scalar-relativistic MP2 predicts that a two-atom system of uncharged Ru and I in free space (lowest-energy state found, with respect to the isolated atoms) (remark: not checked against measurements) has an interaction energy (2.4 Å apart) of -2.896 eV.
scalar-relativistic Hartree-Fock gives a two-atom system of uncharged Mn and Ba in free space (lowest-energy state found, with respect to the isolated atoms) (remark: not checked against measurements) an interaction energy (2.2 Å apart) of 4.350 eV, an interaction energy (2.4 Å apart) of 2.928 eV and an interaction energy (2.6 Å apart) of 1.909 eV.
scalar-relativistic PBE0 gives a two-atom system of uncharged Ge and Pb in free space (lowest-energy state found, with respect to the isolated atoms) (remark: not checked against measurements; lacks spin-orbit coupling, which matters here) an interaction energy (1.1 Å apart) of 136.1 eV, an interaction energy (1.2 Å apart) of 85.80 eV, an interaction energy (1.3 Å apart) of 54.52 eV, an interaction energy (1.4 Å apart) of 34.69 eV, an interaction energy (1.5 Å apart) of 21.89 eV and an interaction energy (1.6 Å apart) of 13.53 eV.
scalar-relativistic ωB97M-V predicts that a two-atom system of uncharged C and Sc in free space (lowest-energy state found, with respect to the isolated atoms) (remark: not checked against measurements) has an interaction energy (0.1 Å apart) of 9324.2 eV, an interaction energy (0.125 Å apart) of 6553.5 eV, an interaction energy (0.15 Å apart) of 4842.5 eV, an interaction energy (0.2 Å apart) of 2872.3 eV, an interaction energy (0.25 Å apart) of 1811.4 eV and an interaction energy (0.3 Å apart) of 1198.1 eV.
scalar-relativistic MP2 gives a two-atom system of uncharged B and Kr in free space (lowest-energy state found, with respect to the isolated atoms) (remark: not checked against measurements) an interaction energy (0.9 Å apart) of 68.50 eV, an interaction energy (1 Å apart) of 44.65 eV, an interaction energy (1.1 Å apart) of 29.06 eV, an interaction energy (1.2 Å apart) of 19.01 eV, an interaction energy (1.3 Å apart) of 12.59 eV and an interaction energy (1.4 Å apart) of 8.479 eV.
scalar-relativistic CCSD(T) gives a two-atom system of uncharged S and Bi in free space (lowest-energy state found, with respect to the isolated atoms) (remark: not checked against measurements; less sure, as one determinant describes the pair poorly) an interaction energy (0.5 Å apart) of 1930.2 eV.
scalar-relativistic ωB97M-V predicts that a two-atom system of uncharged Ar and Ag in free space (lowest-energy state found, with respect to the isolated atoms) (remark: not checked against measurements) has an interaction energy (2 Å apart) of 2.315 eV, an interaction energy (2.2 Å apart) of 1.113 eV, an interaction energy (2.4 Å apart) of 0.549 eV, an interaction energy (2.6 Å apart) of 0.272 eV, an interaction energy (2.8 Å apart) of 0.131 eV and an interaction energy (3 Å apart) of 0.058 eV.
scalar-relativistic MP2 predicts that an isolated pair of neutral Li and Sc atoms (lowest electronic state found, relative to the separate atoms) (remark: not checked against measurements) has an interaction energy (0.7 Å apart) of 76.31 eV, an interaction energy (0.8 Å apart) of 50.62 eV, an interaction energy (0.9 Å apart) of 33.29 eV, an interaction energy (1 Å apart) of 21.83 eV, an interaction energy (1.1 Å apart) of 14.46 eV and an interaction energy (1.2 Å apart) of 9.796 eV.
scalar-relativistic CCSD(T) gives a two-atom system of uncharged Ga and Ru in free space (lowest-energy state found, with respect to the isolated atoms) (remark: not checked against measurements) an interaction energy (1.6 Å apart) of 7.068 eV, an interaction energy (1.8 Å apart) of 1.011 eV, an interaction energy (2 Å apart) of -1.289 eV and an interaction energy (2.2 Å apart) of -2.188 eV.
scalar-relativistic CCSD(T) predicts that an isolated pair of neutral Be and Tl atoms (lowest electronic state found, relative to the separate atoms) (remark: not checked against measurements; lacks spin-orbit coupling, which matters here) has an interaction energy (0.7 Å apart) of 199.7 eV, an interaction energy (0.8 Å apart) of 123.2 eV, an interaction energy (0.9 Å apart) of 77.79 eV, an interaction energy (1 Å apart) of 50.45 eV, an interaction energy (1.1 Å apart) of 33.52 eV and an interaction energy (1.2 Å apart) of 22.66 eV.
scalar-relativistic LDA gives a two-atom system of uncharged Mn and Au in free space (lowest-energy state found, with respect to the isolated atoms) (remark: not checked against measurements) an interaction energy (2.2 Å apart) of -2.823 eV.
scalar-relativistic PBE0 gives a two-atom system of uncharged He and In in free space (lowest-energy state found, with respect to the isolated atoms) (remark: not checked against measurements) an interaction energy (0.7 Å apart) of 83.49 eV, an interaction energy (0.8 Å apart) of 53.83 eV, an interaction energy (0.9 Å apart) of 34.97 eV, an interaction energy (1 Å apart) of 22.82 eV, an interaction energy (1.1 Å apart) of 15.03 eV and an interaction energy (1.2 Å apart) of 10.02 eV.
scalar-relativistic MP2 predicts that an isolated pair of neutral Cu and Sr atoms (lowest electronic state found, relative to the separate atoms) (remark: not checked against measurements) has an interaction energy (0.35 Å apart) of 4829.5 eV, an interaction energy (0.4 Å apart) of 3371.3 eV, an interaction energy (0.45 Å apart) of 2414.5 eV, an interaction energy (0.5 Å apart) of 1760.3 eV, an interaction energy (0.6 Å apart) of 999.7 eV and an interaction energy (0.7 Å apart) of 553.7 eV.
scalar-relativistic ωB97M-V predicts that an isolated pair of neutral Li and Mo atoms (lowest electronic state found, relative to the separate atoms) (remark: not checked against measurements) has an interaction energy (2.4 Å apart) of -0.972 eV.
scalar-relativistic r2SCAN gives an isolated pair of neutral Tc and Os atoms (lowest electronic state found, relative to the separate atoms) (remark: not checked against measurements; r2SCAN's free Tc atom has a configuration that isn't the lowest in CCSD(T); lacks spin-orbit coupling, which matters here) an interaction energy (1.8 Å apart) of -2.231 eV and an interaction energy (2 Å apart) of -3.534 eV.
scalar-relativistic r2SCAN gives a two-atom system of uncharged Ar and Cr in free space (lowest-energy state found, with respect to the isolated atoms) (remark: not checked against measurements) an interaction energy (1.8 Å apart) of 3.758 eV, an interaction energy (2 Å apart) of 1.739 eV, an interaction energy (2.2 Å apart) of 0.837 eV, an interaction energy (2.4 Å apart) of 0.424 eV, an interaction energy (2.6 Å apart) of 0.224 eV and an interaction energy (2.8 Å apart) of 0.120 eV.
scalar-relativistic PBE0 predicts that a two-atom system of uncharged Hf and Pb in free space (lowest-energy state found, with respect to the isolated atoms) (remark: not checked against measurements; lacks spin-orbit coupling, which matters here) has an interaction energy (1.2 Å apart) of 141.8 eV, an interaction energy (1.3 Å apart) of 94.34 eV, an interaction energy (1.4 Å apart) of 62.94 eV, an interaction energy (1.5 Å apart) of 42.03 eV, an interaction energy (1.6 Å apart) of 27.72 eV and an interaction energy (1.8 Å apart) of 11.28 eV.
scalar-relativistic r2SCAN predicts that a two-atom system of uncharged Zn and Sn in free space (lowest-energy state found, with respect to the isolated atoms) (remark: not checked against measurements) has an interaction energy (0.7 Å apart) of 695.7 eV, an interaction energy (0.8 Å apart) of 428.6 eV, an interaction energy (0.9 Å apart) of 270.4 eV, an interaction energy (1 Å apart) of 168.7 eV, an interaction energy (1.1 Å apart) of 105.1 eV and an interaction energy (1.2 Å apart) of 66.19 eV.
scalar-relativistic LDA gives a two-atom system of uncharged Ga and Sn in free space (lowest-energy state found, with respect to the isolated atoms) (remark: not checked against measurements) an interaction energy (1.3 Å apart) of 41.15 eV, an interaction energy (1.4 Å apart) of 25.97 eV, an interaction energy (1.5 Å apart) of 16.18 eV, an interaction energy (1.6 Å apart) of 9.742 eV, an interaction energy (1.8 Å apart) of 2.637 eV and an interaction energy (2 Å apart) of -0.445 eV.
scalar-relativistic CCSD(T) predicts that a two-atom system of uncharged Cu and Ga in free space (lowest-energy state found, with respect to the isolated atoms) (remark: not checked against measurements) has an interaction energy (1.6 Å apart) of 3.763 eV, an interaction energy (1.8 Å apart) of -0.054 eV and an interaction energy (2 Å apart) of -1.587 eV.
scalar-relativistic MP2 predicts that a two-atom system of uncharged F and Y in free space (lowest-energy state found, with respect to the isolated atoms) (remark: not checked against measurements) has an interaction energy (1.6 Å apart) of -5.274 eV.
scalar-relativistic Hartree-Fock gives a two-atom system of uncharged Nb and Te in free space (lowest-energy state found, with respect to the isolated atoms) (remark: not checked against measurements) an interaction energy (2.4 Å apart) of -1.064 eV.
scalar-relativistic PBE0 gives a two-atom system of uncharged V and Pd in free space (lowest-energy state found, with respect to the isolated atoms) (remark: not checked against measurements) an interaction energy (0.6 Å apart) of 986.5 eV, an interaction energy (0.7 Å apart) of 544.8 eV, an interaction energy (0.8 Å apart) of 311.3 eV, an interaction energy (0.9 Å apart) of 185.0 eV, an interaction energy (1 Å apart) of 112.8 eV and an interaction energy (1.1 Å apart) of 68.90 eV.
scalar-relativistic PBE0 gives a two-atom system of uncharged He and Ru in free space (lowest-energy state found, with respect to the isolated atoms) (remark: not checked against measurements) an interaction energy (2.2 Å apart) of 0.295 eV, an interaction energy (2.4 Å apart) of 0.185 eV, an interaction energy (2.6 Å apart) of 0.115 eV, an interaction energy (2.8 Å apart) of 0.070 eV and an interaction energy (3 Å apart) of 0.041 eV.
scalar-relativistic PBE0 predicts that a two-atom system of uncharged Fe and Re in free space (lowest-energy state found, with respect to the isolated atoms) (remark: not checked against measurements; lacks spin-orbit coupling, which matters here) has an interaction energy (1 Å apart) of 128.9 eV, an interaction energy (1.1 Å apart) of 75.12 eV, an interaction energy (1.2 Å apart) of 43.12 eV, an interaction energy (1.3 Å apart) of 24.23 eV, an interaction energy (1.4 Å apart) of 13.32 eV and an interaction energy (1.5 Å apart) of 7.182 eV.
scalar-relativistic r2SCAN predicts that a two-atom system of uncharged N and Hf in free space (lowest-energy state found, with respect to the isolated atoms) (remark: not checked against measurements) has an interaction energy (0.5 Å apart) of 750.4 eV, an interaction energy (0.6 Å apart) of 413.0 eV and an interaction energy (0.7 Å apart) of 231.6 eV.
scalar-relativistic LDA gives an isolated pair of neutral K and I atoms (lowest electronic state found, relative to the separate atoms) (remark: not checked against measurements) an interaction energy (2 Å apart) of 3.008 eV, an interaction energy (2.2 Å apart) of -0.536 eV, an interaction energy (2.4 Å apart) of -2.426 eV and an interaction energy (2.6 Å apart) of -3.354 eV.
scalar-relativistic CCSD(T) predicts that a two-atom system of uncharged Li and Re in free space (lowest-energy state found, with respect to the isolated atoms) (remark: not checked against measurements) has an interaction energy (0.4 Å apart) of 703.0 eV, an interaction energy (0.45 Å apart) of 503.8 eV, an interaction energy (0.5 Å apart) of 367.8 eV and an interaction energy (0.6 Å apart) of 206.5 eV.
scalar-relativistic PBE0 gives an isolated pair of neutral B and Zn atoms (lowest electronic state found, relative to the separate atoms) (remark: not checked against measurements) an interaction energy (1.4 Å apart) of 4.314 eV, an interaction energy (1.5 Å apart) of 2.604 eV, an interaction energy (1.6 Å apart) of 1.522 eV, an interaction energy (1.8 Å apart) of 0.097 eV and an interaction energy (2 Å apart) of -0.429 eV.
scalar-relativistic ωB97M-V predicts that an isolated pair of neutral Ti and Sn atoms (lowest electronic state found, relative to the separate atoms) (remark: not checked against measurements) has an interaction energy (0.6 Å apart) of 1038.8 eV, an interaction energy (0.7 Å apart) of 599.1 eV, an interaction energy (0.8 Å apart) of 368.5 eV, an interaction energy (0.9 Å apart) of 238.4 eV, an interaction energy (1 Å apart) of 159.5 eV and an interaction energy (1.1 Å apart) of 107.8 eV.
scalar-relativistic CCSD(T) gives a two-atom system of uncharged Sc and Pb in free space (lowest-energy state found, with respect to the isolated atoms) (remark: not checked against measurements) an interaction energy (0.45 Å apart) of 3185.6 eV, an interaction energy (0.5 Å apart) of 2325.9 eV, an interaction energy (0.6 Å apart) of 1315.1 eV, an interaction energy (0.7 Å apart) of 765.2 eV, an interaction energy (0.8 Å apart) of 463.8 eV and an interaction energy (0.9 Å apart) of 294.1 eV.
scalar-relativistic LDA predicts that a pair of neutral Cs atoms in vacuum (lowest-energy state found, with respect to the isolated atoms) (remark: not checked against measurements) has an interaction energy (0.35 Å apart) of 10612.5 eV, an interaction energy (0.4 Å apart) of 7345.6 eV, an interaction energy (0.45 Å apart) of 5254.6 eV, an interaction energy (0.5 Å apart) of 3822.2 eV, an interaction energy (0.6 Å apart) of 2098.0 eV and an interaction energy (0.7 Å apart) of 1278.9 eV.